Simulation summary

As measured, AgFeO2 (delafossite, R-3m) has a density of 6.39 g/cm³ (single crystal, Berman balance in toluene). With PBEsol, we obtain for the silver iron oxide AgFeO2 (C2/m) a ρ of 7.330 g cm⁻³, a mean NN distance of 2.087 angstrom, a lattice parameter a of 4.925 angstrom, a unit-cell parameter b of 2.739 angstrom, a unit-cell edge length c of 6.845 angstrom and an interaxial angle β in the conventional cell of 106.2 °.

With PBE+D4, we obtain for buetschliite (K2CaC2O6) (+3% isotropic strain within the (0001) plane) (remark: doubtful) a hole effective mass (harmonic mean over directions) of 2.510 m_e.

With PBE+U, we obtain for the calcium nickel fluoride Ca2NiF6 (Cmce) a volume of 13.2 A^3/atom.

With rev-vdW-DF2, we obtain for the titanium rhenium selenide TiReSe4 (P-6m2) a density of states N(E) averaged over approximately E_F ± 0.2 eV of 0.724 states/eV per atom.

With PBE, we obtain for MnPtNi6 intermetallic (P4/mmm) a density of states N(E) averaged over approximately E_F ± 0.2 eV of 1.483 states/eV per atom, a near-E_F spin polarization of -34.46 % and a largest on-site spin moment of 3.100 μB.

Calculations on the cesium silver sulfide CsAg3S2 (C2/m) with HSE06 yield a computed E_g of 1.37 eV.

With HSE06, we obtain for a nanosheet of GeTe a computed minimum direct band gap of 1.159 eV.

With PET-MAD-S 1.6 (machine-learned potential), we obtain for Sc3BN4 (I4/mmm) an isotropic shear modulus μ (Hill approximation) of 124.8 GPa, a Hill Young's modulus E_H of 307.4 GPa, a C11 of 281.6 GPa, a C12 of 80.24 GPa, a C13 of 131.3 GPa and a C33 of 600.9 GPa.